Simulation summary

Crystal  Space group  Functional  V/N [A^3/atom]
Pb<sub>4</sub>PtRh  Cmme, no. 67  DFT-PBE  23.7